- Si₀.₅Ge₀.₅(100)-(2×1) with its dimer atoms each bearing one F, etch step F(g) → F (on its neighbour Si), with none of the surface's bonds parted, though Ge-Si is stretched to 3.0 Å (the first reaction of F• near the Si-Si back bond of (*GeF)(*Si)2SiF), near the site: one Si atom starts bonded to Si at 2.35, Ge at 2.39, Ge at 2.40, Ge at 2.40 Å, 1.22 nm² cell: r²SCAN+rVV10 (remark: its electronic state is in doubt; one random arrangement of the alloy) difference in zero-point vibrational energy between the product and the separated reactants 0.05 eV
- SrTiO₃ in the amorphous state, reaction Ti-O + HF → Ti-F + H-O of one molecule with one Ti-O bond, at one 1.84 Å bond picked for a low product, with the attacked Ti bonded to 5 O, and the leaving O to 1 Ti and 4 Sr at angles of 89°, 95°, 105° and 159° to the bond: r²SCAN+rVV10 (remark: a learned potential made the glass; other bonds change too; the molecule falls apart with no barrier; the attacked bond doesn't fully break) ZPE(products) − ZPE(free reactant molecule) − ZPE(empty glass) 0.10 eV
- ZnSnO₃ in the amorphous state, reaction Sn-O + H2O → Sn-OH + H-O of one molecule with one Sn-O bond, single representative site, r(Sn–O) = 2.13 Å, 6 O on the attacked Sn, 1 Zn + 2 Sn on the leaving O, angles to the bond 102°/134°: r²SCAN+rVV10 (remark: a learned potential made the glass; other bonds change too; the molecule falls apart with no barrier; the attacked bond doesn't fully break) ZPE(products) − ZPE(free reactant molecule) − ZPE(empty glass) 0.14 eV
- amorphous SiBCN with 8% H (modelled as Si28B24N54C8H10), reaction Si-N + HBr → Si-Br + H-N of one molecule with one Si-N bond, at one 1.69 Å bond picked as typical, with the attacked Si bonded to 3 N and 1 C, and the leaving N to 1 H and 2 Si at angles of 110° and 123° to the bond: r²SCAN+rVV10 (remark: the glass is a bond-switching model; other bonds change too; this glass's gap and easiest reactions may be those of defects; the molecule splits at another bond first) ZPE(products) − ZPE(free reactant molecule) − ZPE(empty glass) 0.20 eV
- SnF₄(001) slab, ligand transfer F* + TiCl4 → Cl* + TiFCl3, which hands Cl to a top Sn atom (originally bonded to 6 F; already with 1 Cl in place of as many F), surface area of 1.65 nm² per cell: r²SCAN+rVV10 (remark: the product has a lower form) change in zero-point energy from the separated reactants to the separated products 0.01 eV
- clean wurtzite ZnO(101̄0) surface, etch step (*Cl)2(*O)2(*OH)Zn → the surface without it + ZnCl2(g) (ZnCl2 leaving; once the site has reacted with 2 HCl), simulation cell of 1.34 nm²: r²SCAN+rVV10 ZPE correction to the reaction energy, separated products -0.02 eV
- otherwise H-covered Si(001) with a (2×1) reconstruction, reaction GeH3SiH3(g) → GeH3* + SiH3* (dissociative adsorption) at neighbouring atoms of two dimers in one row (bare Si and bare Si), A = 2.36 nm² per surface cell: r²SCAN+rVV10 (remark: other bonds change too; the product isn't quite the equation's) zero-point vibrational contribution to the energy of reaction, with the separated reactants as the zero of energy and the product as the final state 0.00 eV
- Ge(111) with a full layer of H, one on each top Ge atom, etch step (*Ge)GeCl3 + Cl(g) → *Ge• + GeCl4(g) (Cl• breaking the last Ge-Ge back bond), surface area of 1.25 nm² per cell: r²SCAN+rVV10 (remark: its electronic state is in doubt; without the halogen atom's spin-orbit coupling) change in zero-point energy from the separated reactants to the separated products 0.01 eV